DFT results

A 2D slab of monoclinic SnGeBi4Te8 (P2/m) (1L) was studied in HSEsol, where its electron affinity (EA) equals 4.24 eV.
Within r2SCAN, rhombohedral copper mercury cobalt sulfide Cu3HgCo4S8 (R-3m) is found to have a theoretical density of 5.536 g/cm3, an average nearest-neighbor distance ⟨d_NN⟩ of 2.193 Å, a unit cell dimension a of 6.746 Å, a c of 20.17 Å, a mean Hg–neighbor distance (2 nearest neighbors) of 2.360 Å and a mean Cu–neighbor distance (2 nearest neighbors) of 2.168 Å.